MoO2Cl2 on a GaN(0001) slab with NH2 on three out of four top Ga atoms and NH3 on the others, coverage 0.95 per nm², intact by r2SCAN+rVV10 (remark: not checked against measurements; the slab has an unscreened polarization field) -> adsorption energy (negative if bound) -0.68 eV
In(OH)2(H2O)-SbH2 (InSb cluster model) + H2O at TS1 of aqueous In-Sb bond cleavage, 3 further explicit waters, in pure water, hydrolysis; at this point: 2 H transfers by ωB97M-V/SMD//B3LYP-D4 -> In-Sb Wiberg bond order (bond to the leaving group) 0.76, intrinsic atomic orbital charge on the central In 1.36 e, intrinsic atomic orbital charge on the leaving Sb 0.35 e
amorphous In-Zn oxide (In:Zn = 1:5), O atom (bonded to 4 Zn; 3.61 Å from the defect) at interstitial H (charge +1; as a hydroxyl; nearest metals Zn at 2.4 Å, Zn at 2.4 Å, Zn at 2.4 Å, Zn at 2.5 Å and Zn at 2.5 Å) by HSE06 on r2SCAN geometries (remark: such values missed their lab check; a learned potential made the glass) -> quadrupole coupling C_Q of ¹⁷O -2.61 MHz
Ru(0001), with a quarter layer of O in hcp hollows (2×2), inhibitor layer of (dimethylamino)trimethylsilane (bound by SiMe3(NMe2) → SiC3H9* + C2H6N*), 1.76 nm² cell, 0.6 molecules per nm² by r2SCAN+rVV10 -> fraction of the surface covered by the molecules' van der Waals spheres 0.31, diameter of the widest opening 8.5 Å, mean height of the molecules' top atoms above the surface 3.5 Å
Ir in #225, freestanding NW (wire axis ∥ [111], D = 0.92 nm), 31 atoms per repeat by PBEsol on rescaled r2SCAN geometries (remark: a lower magnetic state may have been missed; functionals differ widely on its moments) -> largest atomic magnetic moment 0.28 μB, lowest atomic magnetic moment (negative if opposed to the largest) -0.01 μB, net sum of the atomic magnetic moments (per 31-atom cell) 3.95 μB
AlIr in #221, free-standing (110) slab, 1.06 nm thick,, 5 atomic layers, with 7.9 H atoms/nm² adsorbed in an ordered layer on the top face, 300 K, current along [1-10] by RPBE on rescaled r2SCAN geometries (remark: not checked against measurements) -> ballistic conductance per width 5.65 G₀/nm, ballistic conductance per cross-sectional area 0.408 ×10¹⁵ S/m², ratio to the bulk's ballistic conductance per area 1.27, ratio to the bulk's conductivity (at the same constant relaxation time) 1.29, ratio to the clean film's ballistic conductance (along the same crystal direction) 0.773
amorphous form of InGaZnO4, O atom (bonded to 2 In and 1 Ga; 3.59 Å from the defect) at interstitial H (charge +1; as a hydroxyl; nearest metals In at 2.5 Å, In at 2.7 Å, Ga at 2.7 Å, Ga at 2.9 Å and In at 3.1 Å) by LAK on r2SCAN geometries (remark: such values missed their lab check; a learned potential made the glass) -> quadrupole coupling C_Q of ¹⁷O 5.15 MHz
an isolated pair of neutral N and Nb atoms, lowest electronic state found, head-on collision, by centre-of-mass energy by scalar-relativistic Hartree-Fock (remark: not checked against measurements) -> distance of closest approach (at 1 eV) 1.390 Å, distance of closest approach (at 3 eV) 1.322 Å, distance of closest approach (at 10 eV) 1.192 Å, distance of closest approach (at 30 eV) 1.030 Å, distance of closest approach (at 100 eV) 0.826 Å, distance of closest approach (at 300 eV) 0.630 Å
2×1-reconstructed Ge(100) with both atoms of each dimer terminated by one H apiece, inhibitor layer of (dimethylamino)trimethylsilane (bound by SiMe3(NMe2) + H* → SiC3H9* + C2H7N), 1.28 nm² cell by optB88-vdW//r2SCAN+rVV10 (remark: r2SCAN+rVV10 missed its lab check on layers' densities and losses; the full layer is unfavourable at 200 °C and 100 Pa; this layer may not form) -> saturation coverage (until sites run out or further molecules gain over 0.5 eV less than the first) 3.1 molecules per nm²
O vacancy in the vicinity of the a-Al2O3/a-HfO2 interface, 0.5 Å into the amorphous HfO2 from interface 2, at a site bonded to 1 Al + 3 Hf by TASK (remark: one site in one model; not converged with the cell's size; a lower structure may be missing; the same calculation in HSE06 missed its lab check) -> effective correlation energy U (charge +1) -0.63 eV
the gas-phase ligand exchange GeCl4 + BH3 → GeHCl3 + BH2Cl by PBE0-D3(BJ)//ωB97X-D3(BJ) (remark: not checked against measurements) -> reaction enthalpy at 298 K -43.4 kJ/mol
gaseous AsCl2(SH)⁺, doublet, cation of: dichloro(sulfanyl)arsine by ωB97X-D3(BJ) -> highest Hirshfeld spin population on one Cl atom 0.15, Hirshfeld spin population on the sulfanyl ligand 0.30
amorphous SiO2 surface model (OH coverage = 4.1 nm⁻²), band of the antisymmetric deformation of CH3 bonded to Si (4 modes per cell) at the reacting site after the step O-H* + O-SiMe2(NMe2)* → (O)2SiMe2* + HNMe2 (earlier: SiMe2(NMe2)2 binds at O-H and loses NMe2 as HNMe2), 1.5 nm² cell by DFT (PBEsol) (remark: not checked against measurements; one small patch, and a learned potential made the glass; the product may have lower forms; rough, from few k-points) -> infrared intensity (per cell, summed over both in-plane directions) 12 km/mol
wurtzite OZn in #186, Ir at the Zn position, charge +3, atom: Zn with 3 O at 1.90 Å, 5.3 Å from the defect by r2SCAN meta-GGA -> Bader charge of Zn (ground state) 1.23 e, change in the Bader charge of Zn (from the perfect crystal) -0.04 e
m-phase HfO2(010) film between TiN(001) contacts, Ti atom (bonded to 1 H at 1.85 Å and 5 N at 2.01 to 2.18 Å; bonded to the added H; in the electrode's outer plane) at interstitial H (1.7 Å into the monoclinic HfO2(010) from the electrode's outer plane) in a stack by LAK ΔSCF on r2SCAN geometries (remark: atoms' shifts narrowly missed their lab check; one small model of the interface; the stack has a lower, rebuilt form; includes a wider rearrangement of the stack; atoms move off their sites) -> core-level Ti 2p3/2 binding energy (from the Fermi level, calibrated to one measured line) 454.75 eV, core-level Ti 2p binding-energy shift (relative to the mean line inside the electrode without the defect) -0.22 eV
CH3C(C)CH(ads) → CH3CC(ads) + CH(ads) on W(110) by r2SCAN+rVV10//rev-vdW-DF2 (remark: not checked against measurements) -> reaction energy (each species adsorbed separately) -1.44 eV
a-InGaO (In:Ga = 1:5), Ga atom (bonded to 4 O at 1.82 to 1.84 Å), defect-free, quenched sample 2 by r2SCAN meta-GGA (remark: such values missed their lab check; a learned potential made the glass) -> quadrupole coupling C_Q of ⁷¹Ga 12.5 MHz, field-gradient asymmetry η 0.58
clean TiN(100), C atom (in C4F5; bonded to 2 C and F) of reacted hexafluorobutadiene (split into C4F5 (on Ti) and F (on Ti)), coverage 0.86 per nm² by PBEsol ΔSCF on r2SCAN+rVV10 geometries (remark: not checked against measurements; other products may be lower) -> core-level C 1s binding-energy shift (relative to C bonded to 2 C and F in gaseous C4F6, after adding the adsorbate-free surface's work function) -3.97 eV
a-InZnO (In:Zn = 1:3), Zn atom (bonded to 4 O at 1.94 to 2.03 Å), defect-free, quenched sample 3 by r2SCAN with semicore states (remark: such values missed their lab check; a learned potential made the glass) -> quadrupole coupling C_Q of ⁶⁷Zn 35.9 MHz
one Li interstitial in phosphorus-doped silica glass with one P per eight Si, charge +1, mean over cells by PBEsol on r2SCAN geometries (remark: not checked against measurements; the glass is a bond-switching model) -> barrier to migrate 10 Å from its lowest site 0.79 eV
Si-I, O-Pt pair (O(i)–Pt(Si)), charge -1, spin 1/2, about Cs symmetry, nucleus: Pt with 4 Si at 2.29 to 2.34 Å, part of the defect and with the most spin by DD-PBE0 on HSE06 geometries (remark: sensitive to the k-mesh) -> net spin on the atom (in its Voronoi cell) 0.196 electrons
CaCu5 in P6/mmm, r2SCAN structure by PBEsol + Boltzmann transport with a constant mean free path (remark: the same calculation in r2SCAN missed its lab check) -> ordinary weak-field Hall coefficient at 295 K (negative if electron-like) (field along a) -0.739 ×10⁻¹⁰ m³/C, ordinary weak-field Hall coefficient at 295 K (negative if electron-like) (field along c) -2.39 ×10⁻¹⁰ m³/C, ordinary weak-field Hall coefficient at 295 K (negative if electron-like) (averaged over directions) -1.29 ×10⁻¹⁰ m³/C
Pt(111) (clean surface), reaction HfCl4 → HfCl3* + Cl*, 1.07 nm² cell by r2SCAN+rVV10 (remark: its electronic state is in doubt) -> Hf-Cl distance at the transition state (a bond that the reaction breaks) 3.19 Å, lower bound on the transition state's imaginary frequency 62 cm-1, zero-point correction to the transition-state energy (relative to the separated reactants) 0.00 eV
amorphous In-Ga-Zn oxide (In:Ga:Zn = 2:1:3), Zn atom (bonded to 4 O; 3.88 Å from the defect) at an O vacancy holding one H (charge +1; as H on metal; the missing O was bonded to 1 In, 1 Ga and 2 Zn; nearest metals Ga at 1.8 Å, Zn at 2.0 Å, Zn at 2.4 Å, In at 2.6 Å and Zn at 3.5 Å) by HSE06 on r2SCAN geometries (remark: such values missed their lab check; a learned potential made the glass) -> quadrupole coupling C_Q of ⁶⁷Zn 30.3 MHz